Simulation summary

OFR2 run on Ti7Mo6 intermetallic in R-3m, biaxially strained by +1.5% in the (0001) plane, cell otherwise fixed finished: density of states within about 0.4 eV of the Fermi energy = 1.178 states/eV per atom
r²SCAN+rVV10 run on As2NbTe3 in P-3m1 finished: density of states within about 0.4 eV of the Fermi energy = 0.474 states/eV per atom
LDA run on HfTaTeSSe2 in C2/m finished: density of states within about 0.4 eV of the Fermi energy = 0.414 states/eV per atom
MGGAC run on MgNi2Te3 in P6322, -1.6% biaxial strain in the (0001) plane finished: density of states within about 0.4 eV of the Fermi energy = 0.567 states/eV per atom
GGA-PBEsol run on Mg4Hf4Cu3AgZn4 in P-43m (remark: doubtful) finished: density of states within about 0.4 eV of the Fermi energy = 0.373 states/eV per atom
LDA run on titanium nickel germanide Ti3Ni4Ge4 in Immm (remark: doubtful: the average over energy may be far from the value at the Fermi level itself, and can even change the other way) finished: density of states within about 0.4 eV of the Fermi energy = 0.618 states/eV per atom
GGA-PBEsol run on chromium palladium telluride CrPd5Te in P4/mmm, at p = 8 GPa finished: density of states within about 0.4 eV of the Fermi energy = 0.749 states/eV per atom, highest spin magnetic moment among all atomic sites = 3.153 μ_B
r²SCAN run on MgSc3Ru6Ni2 intermetallic in R3m finished: density of states within about 0.4 eV of the Fermi energy = 0.783 states/eV per atom
r²SCAN run on InSb in Cmcm, at 4 GPa finished: density of states within about 0.4 eV of the Fermi energy = 0.318 states/eV per atom
rVV10 run on Hf4NbS8Te2 in P3m1 finished: density of states within about 0.4 eV of the Fermi energy = 0.317 states/eV per atom
r²SCAN run on Ti2CrCN2 in Fmm2 finished: density of states within about 0.4 eV of the Fermi energy = 0.277 states/eV per atom, highest spin magnetic moment among all atomic sites = 2.291 μ_B
GGA-PBEsol run on TiW2AlC2 in P63/mmc, +3% biaxial strain in the (0001) plane finished: density of states within about 0.4 eV of the Fermi energy = 0.450 states/eV per atom, E_strain = 30.23 meV/atom, average in-plane stress (σxx + σyy)/2 (tensile > 0) = 12.59 GPa
GGA-PBEsol run on SrPt2Zn3 intermetallic in C2/m finished: density of states within about 0.4 eV of the Fermi energy = 0.363 states/eV per atom, ΔE relative to P6/mmm = 51.41 meV/atom
GGA-PBEsol run on CrRu2ZnHg intermetallic in Pmmn finished: density of states within about 0.4 eV of the Fermi energy = 0.850 states/eV per atom, Voigt–Reuss–Hill shear modulus = 49.15 GPa, E_Hill = 132.4 GPa, polycrystalline Poisson's ratio ν (Hill average) = 0.347, polycrystalline longitudinal sound velocity = 4.212 km s⁻¹, transverse sound velocity vt of the polycrystalline aggregate = 2.039 km s⁻¹
r²SCAN run on Ir5Ni7 intermetallic in P3m1 finished: density of states within about 0.4 eV of the Fermi energy = 1.248 states/eV per atom, spin polarization near the Fermi level = -40.82 %, highest spin magnetic moment among all atomic sites = 0.906 μ_B
r²SCAN run on V3FeCo4 intermetallic in I4/mmm, at p = 2.5 GPa (remark: doubtful) finished: density of states within about 0.4 eV of the Fermi energy = 0.916 states/eV per atom, highest spin magnetic moment among all atomic sites = 2.348 μ_B
r²SCAN run on Pt10SnPb in Pmmm finished: density of states within about 0.4 eV of the Fermi energy = 0.790 states/eV per atom, Voigt–Reuss–Hill shear modulus = 45.19 GPa, E_Hill = 126.9 GPa, polycrystalline Poisson's ratio ν (Hill average) = 0.404, polycrystalline longitudinal sound velocity = 3.809 km s⁻¹, transverse sound velocity vt of the polycrystalline aggregate = 1.526 km s⁻¹
r²SCAN run on Pu3Al in P4mm, +3.6% biaxial strain in the (001) plane, other dimensions held finished: density of states within about 0.4 eV of the Fermi energy = 1.442 states/eV per atom, highest spin magnetic moment among all atomic sites = 4.704 μ_B
HISS run on TiNbCo2Cu intermetallic in P42/mnm finished: density of states within about 0.4 eV of the Fermi energy = 0.465 states/eV per atom
MS0 run on Ti4Ag3AuHg8 intermetallic in I4/mmm finished: density of states within about 0.4 eV of the Fermi energy = 0.604 states/eV per atom, spin polarization near the Fermi level = 21.11 %, highest spin magnetic moment among all atomic sites = 1.334 μ_B
SOGGA run on palladium gold germanide Pd8AuGe2 in C2/m, +3% isotropic strain within the (001) plane finished: density of states within about 0.4 eV of the Fermi energy = 0.514 states/eV per atom
HSE03 run on Fe2Mn intermetallic in C2/m, under uniaxial strain of +3% in the [010] direction, other dimensions fixed finished: density of states within about 0.4 eV of the Fermi energy = 0.470 states/eV per atom, highest spin magnetic moment among all atomic sites = 3.482 μ_B
TM run on Sc6Ru3Au2 intermetallic in Immm finished: density of states within about 0.4 eV of the Fermi energy = 0.519 states/eV per atom
rSCAN run on lead gold zinc phosphide Pb3Au2Zn2P4 in P-3m1, [11-20]–[0001] shear strain: +3.6% finished: density of states within about 0.4 eV of the Fermi energy = 0.181 states/eV per atom